First-principles data

Crystal & Symmetry & Method & Formation energy [eV/atom] & experiment \\
\hline
columbite cobalt(II) niobate & - & RPBE & -2.08 & - \\
CsCl-type cobalt monoaluminide & - & DFT (r2SCAN) & -0.54 & formation enthalpy = -26.4 kcal/mol (CsCl type) \\
beta-nickel sulphide & - & DFT (r2SCAN) & -0.45 & formation enthalpy = -82 kJ/mol (millerite, 298.15 K) \\
wurtz-kesterite Li$_2$ZnSnSe$_4$ & - & DFT (PBE) & -0.82 & - \\
Rb2Cu2TiS4 & P42/mcm & optB88-vdW & -1.19 & - \\
LuNiSi$_3$ (lutetium nickel silicide) & Cmmm & LAK & -0.52 & - \\
α-titanium carbosilicide & - & MS2 & -0.87 & - \\
Ba$_2$YInTe$_5$ (barium yttrium indium telluride) & Cmc2$_1$ & revPBE+D3 & -1.31 & - \\